Computed values

gaseous ZnEt2(NH3), name: amminediethylzinc by PBE0-D3(BJ)//ωB97X-D3(BJ) (remark: not checked against measurements; more diffuse functions might bind the anion more; the ion is at best metastable; a dipole-bound anion wouldn't show in this basis) -> EA (adiabatic, anion made up of loosely associated fragments) -0.49 eV